Simulation summary

transition-state theory on rev-vdW-DF2//r²SCAN+rVV10 run on amorphous SiO2 with 4.1 OH per nm², reaction O-H* + SiMe3(OMe) → O-SiMe3* + MeOH (SiMe3(OMe) = methoxytrimethylsilane), 1.45 nm² cell, gas at 10 Pa (remark: this method missed its lab check on sticking probabilities; one patch of a glass that a learned potential made; the slab has a lower form) finished: log10 of the net rate per site in s⁻¹ at 150 °C, for this reaction in the absence of competing ones = -9.0, log10 of the net rate per site in s⁻¹ at 250 °C, for this reaction in the absence of competing ones = -7.8, log10 of the net rate per site in s⁻¹ at 350 °C, for this reaction in the absence of competing ones = -7.0, log10 of the net rate per site in s⁻¹ at 450 °C, for this reaction in the absence of competing ones = -6.3